r2SCAN on r2SCAN+rVV10 geometries run on amorphous Al2O3 with 7.2 F per nm², intact adsorbed hexafluorobutadiene, coverage 0.90 per nm² (remark: one small patch, and a learned potential made the glass; the surface is metastable, as it has a lower form) finished: shift of the vacuum level by the adsorbate (relative to the adsorbate-free surface) = -0.62 eV
r2SCAN on r2SCAN+rVV10 geometries run on α-cristobalite SiO2(101) slab with single (Q3) silanols at a coverage of 4.9 nm⁻², adsorbed product of the step O-Sb(OEt)2* + H → O-Sb(OEt)* + EtOH (earlier: Sb(OEt)3 binds at O-H and loses OEt as EtOH), adsorbate coverage of 0.61 per nm² (remark: the product may have lower forms) finished: shift of the vacuum level by the adsorbate (relative to the adsorbate-free surface) = -0.06 eV
r2SCAN on r2SCAN+rVV10 geometries run on F/a-HfO2 at 6.7 F atoms nm⁻², reacted ClF3 (split into ClF2 (on Hf) and F (on Hf)), adsorbate coverage of 0.84 per nm² (remark: one small patch, and a learned potential made the glass; the surface is metastable, as it has a lower form; other products may be lower) finished: shift of the vacuum level by the adsorbate (relative to the adsorbate-free surface) = 0.56 eV
r2SCAN on r2SCAN+rVV10 geometries run on clean GaAs(110) surface, adsorbed product of the step H2S → SH* + H* (H2S dissociates at a bond to H), adsorbate coverage of 0.74 per nm² (remark: the product may have lower forms) finished: shift of the vacuum level by the adsorbate (relative to the adsorbate-free surface) = 0.22 eV
r2SCAN on r2SCAN+rVV10 geometries run on hydroxylated monoclinic ZrO2(001), with 7.5 bridging OH per nm², adsorbed product of the step O-H* + Zr(NMe2)4 → O-Zr(NMe2)3* + HNMe2, coverage 0.93 per nm² (remark: the product may have lower forms) finished: shift of the vacuum level by the adsorbate (relative to the adsorbate-free surface) = -0.48 eV